1. SnIn$_{2}$Se$_{4}$ (R3m, no. 160), R3m chemical order, 10% hetero-pairs: PET-MAD-S 1.6 (machine-learned potential) (remark: doubtful: it includes the strain energy of another functional's geometry) energy relative to the R$\bar{3}$m ordering with 40% unlike pairs 18.44 meV atom⁻¹
2. Cr$_{2}$TaNbC$_{4}$ (R3m, no. 160), R3m chemical order, 30% hetero-pairs: GAM (remark: doubtful: it includes the strain energy of another functional's geometry) energy relative to the R$\bar{3}$m ordering with 40% unlike pairs 4.199 meV atom⁻¹
3. SiSb$_{2}$Te$_{4}$ (R3m, no. 160), R3m chemical order, 10% hetero-pairs: PET-OMAD-S (machine-learned potential) (remark: doubtful: it includes the strain energy of another functional's geometry) energy relative to the R$\bar{3}$m ordering with 40% unlike pairs 3.749 meV atom⁻¹
4. SrBi$_{2}$S$_{4}$ (R3m, no. 160), R3m chemical order, 20% hetero-pairs: rev-vdW-DF2 energy relative to the R$\bar{3}$m ordering with 40% unlike pairs 170.4 meV atom⁻¹